First-principles data

[rev-vdW-DF2//r²SCAN+rVV10] (101) face of α-cristobalite (SiO2) bearing 4.9 single silanols (≡Si–OH) per square nanometre, reaction O-H* + GeCl4 + NH3 → O-GeCl3* + NH3·HCl (first ligand exchange), 1.63 nm² surface cell (remark: not checked against measurements): E_coads of both molecules prior to reaction, negative for binding = -1.17 eV, pre-desorption reaction energy E_rxn (vs. separated reactants) = -1.58 eV